DFT results

We ran DD-r2SCAN on a pair made of a magnesium-on-silicon substitution and hydrogen in an interstitial position in α-quartz silicon(IV) oxide [P3$_{2}$21] (M$_{tot}$ = 1 μ_B at q = -2, M$_{tot}$ = 0 μ_B at q = -3) (remark: one charge is never the lowest (negative U); the pair isn't bound at some charges; an unsure charge correction; one vibration describes it poorly; such barriers missed their lab check, and real ones can be far lower) and found that its ΔE$_{b}$ for electron capture, q = -2 (classical, from potential energy curves along the configuration coordinate) is 0.38 eV, its Marcus barrier for electron capture in charge state -2 is 0.08 eV and its Marcus barrier for valence-band hole capture by the -3 charge state is 1.66 eV. When a zinc-site vacancy in zinc monoxide (ZnO) (M$_{tot}$ = 3 μ_B at q = +1, M$_{tot}$ = 2 μ_B at q = 0) is calculated with DD-r2SCAN (remark: the carrier changes its orbital on the way; from an extrapolated curve; such barriers missed their lab check, and real ones can be far lower), the classical activation energy for hole capture at charge 0, from the CC diagram is 0.00 eV. We ran HSE06 hybrid DFT on a nitrogen-on-gallium antisite defect in gallium mononitride (GaN) (M$_{tot}$ = 0 μ_B at q = 0, M$_{tot}$ = 1 μ_B at q = -1, metastable state at q = 0) (remark: such barriers missed their lab check, and real ones can be far lower) and found that its ΔE$_{b}$ for electron capture, q = 0 (classical, from potential energy curves along the configuration coordinate) is 0.12 eV, its Marcus barrier for electron capture in charge state 0 is 0.03 eV, its classical activation energy for hole capture at charge -1, from the CC diagram is 1.37 eV and its Marcus barrier for valence-band hole capture by the -1 charge state is 0.64 eV. When a mercury-on-hafnium substitution in monoclinic hafnium(IV) oxide (M$_{tot}$ = 1 μ_B at q = -3, M$_{tot}$ = 0 μ_B at q = -4, metastable state at q = -3) is calculated with r2SCAN meta-GGA (remark: one charge is never the lowest (negative U); it has rearranged away from the named sites; the host also self-traps holes; such barriers missed their lab check, and real ones can be far lower), the classical activation energy for hole capture at charge -4, from the CC diagram is 1.21 eV and the Marcus barrier for valence-band hole capture by the -4 charge state is 0.55 eV.